r2SCAN+rVV10 gives Ga1 Mg1 Sc1 Se2 Te2 [C2, #5] a harmonic mean of the directional hole effective masses of 0.828 mₑ.

HLE16 predicts that Sr$_{2}$AgAs [No. 225] has a harmonic mean of the directional hole effective masses of 0.162 mₑ.

rVV10 gives Pb2BiNbO6 [R3] a harmonic mean of the directional hole effective masses of 0.763 mₑ, a Voigt–Reuss–Hill shear modulus of 18.79 GPa, a Hill Young's modulus E$_{H}$ of 52.23 GPa, an elastic stiffness constant C$_{11}$ of 148.7 GPa and an elastic stiffness constant C$_{12}$ of 116.4 GPa.

TASK gives BaMgSe$_{2}$ [No. 160] a harmonic mean of the directional hole effective masses of 0.471 mₑ.

GGA-PBEsol gives SrHfIrAl [No. 216] a harmonic mean of the directional hole effective masses of 0.305 mₑ.

GGA-PBEsol gives Ca$_{2}$AlTaO$_{6}$ [No. 225] (remark: doubtful) a harmonic mean of the directional hole effective masses of 1.115 mₑ.

r²SCAN gives CdB$_{2}$GeO$_{6}$ [No. 148] (remark: doubtful) a harmonic mean of the directional hole effective masses of 1.666 mₑ.

r²SCAN gives BaCaCdP2 [Cmc21] a harmonic mean of the directional hole effective masses of 0.342 mₑ.

mTASK gives Fr$_{2}$NaInF$_{6}$ [No. 225] (remark: doubtful) a harmonic mean of the directional hole effective masses of 5.303 mₑ.

LDA gives Sc$_{3}$Rb$_{2}$CuO$_{6}$ [No. 12] (remark: doubtful) a harmonic mean of the directional hole effective masses of 2.449 mₑ.

TASK gives In$_{4}$AlSb$_{5}$ [No. 160] a harmonic mean of the directional hole effective masses of 0.103 mₑ.

GGA-PBEsol predicts that NaZnCdAlSe3S [P1] (remark: doubtful) has a harmonic mean of the directional hole effective masses of 0.392 mₑ.